According to DFT (PBE), RbCsO6Cl2 (space group R3m) has a volume of 21.0 Å³ per atom.
According to PET-OMAD-S (machine-learned potential), Cu at the Pb position (Cu_Pb) in SnNi3PbS2 (space group R-3m) (1 out of 4) has a substitution energy of 1.03 eV.
According to DFT (PBEsol), MgLa2TiO6 (space group P21/c) has a formation energy of -3.40 eV per atom.
At the DFT (PBEsol) level, InGaO3 (space group Cm) shows a lattice constant a of 12.20 Å, a lattice constant b of 3.177 Å, a lattice constant c of 6.423 Å, a density of 6.458 g/cm³, a mean distance to the nearest neighbour of 1.954 Å and a β of the conventional cell of 106.1 °.